Sr2Nb2O7 in C2/m | r2SCAN | energy of formation -3.13 eV per atom
SrTi(BO₃)₂ in R-3, No. 148 | r2SCAN | energy of formation -3.05 eV per atom
sodium iodide in Fm-3m, No. 225 | r2SCAN+rVV10 | energy of formation -1.47 eV per atom [experimental value: formation enthalpy = -290 kJ/mol, or -1.5 eV/atom (cubic, 298 K)]
SrI3 in P-1 | r2SCAN+rVV10 | energy of formation -1.41 eV per atom
Tb₂Cu(SO₄)₂(TeO₃)₂ in P-1, No. 2 | r2SCAN | energy of formation -1.99 eV per atom
copper(I) phosphate in P-43m, No. 215 | r2SCAN | energy of formation -1.18 eV per atom
Ge₃As₂Te₆ in R3m, No. 160 | r2SCAN+rVV10 | energy of formation -0.02 eV per atom
ordered Mg₀.₁₂₅Cd₀.₈₇₅O in P3m1, No. 156 | r2SCAN | energy of formation -1.38 eV per atom
GaAlO₃ in Pna2₁, No. 33 | r2SCAN | energy of formation -2.67 eV per atom
SrCaMgAs2 in Cmc21 | r2SCAN+rVV10 | energy of formation -1.30 eV per atom
Sc₃CoC₄ in Immm, No. 71 | r2SCAN | energy of formation -0.54 eV per atom
Cu₂B₂Se₃S in C2, No. 5 | r2SCAN | energy of formation -0.24 eV per atom
Hf₃C₂N in Immm, No. 71 | r2SCAN | energy of formation -1.43 eV per atom
Sr₂SiTe₂S₂ in P2₁/m, No. 11 | r2SCAN+rVV10 | energy of formation -1.53 eV per atom
Mn₃SiO₄F₂ in Pnma, No. 62 | r2SCAN+U | energy of formation -2.67 eV per atom
KFe₂Se₃ in Cmcm, No. 63 | r2SCAN | energy of formation -0.78 eV per atom
Ba₄IrO₆ in R-3c, No. 167 | r2SCAN | energy of formation -2.38 eV per atom
SrTaO₃ in P4/mbm, No. 127 | r2SCAN | energy of formation -3.12 eV per atom
Sr₃RuO₆ in R-3, No. 148 | r2SCAN | energy of formation -2.31 eV per atom
La₂GeS₅ in P2₁/c, No. 14 | r2SCAN | energy of formation -1.77 eV per atom
ZnPdTeO₆ in P-31c, No. 163 | r2SCAN | energy of formation -1.00 eV per atom
BaTeSe₂ in Pm, No. 6 | r2SCAN+rVV10 | energy of formation -1.23 eV per atom
NH₄VO₃ in Pbcm, No. 57 | r2SCAN+rVV10 | energy of formation -1.39 eV per atom [experimental value: formation enthalpy = -1051 kJ/mol (rhombic, 298 K)]
BaNd₂ZnO₅ in I4/mcm, No. 140 | r2SCAN | energy of formation -3.04 eV per atom
barytocalcite barium calcium carbonate | r2SCAN | energy of formation -2.44 eV per atom
LaTiAsO2 in Cmcm | r2SCAN | energy of formation -2.79 eV per atom
Sr₂Mn₃Bi₂O₂ in I4/mmm, No. 139 | r2SCAN | energy of formation -1.37 eV per atom
Cu2CdSiSe2S2 in Fmm2 | r2SCAN | energy of formation -0.55 eV per atom
La₃TaO₇ in Cmmm, No. 65 | r2SCAN | energy of formation -3.62 eV per atom
gallium arsenate in C222₁, No. 20 | r2SCAN | energy of formation -1.64 eV per atom [experimental value: GaAsO4 (P3121): formation enthalpy = -240.6 kcal/mol (298 K)]
AlCrRhO6 in P42nm | r2SCAN | energy of formation -1.91 eV per atom
LiMnVO₄ in Cmcm, No. 63 | r2SCAN+U | energy of formation -2.38 eV per atom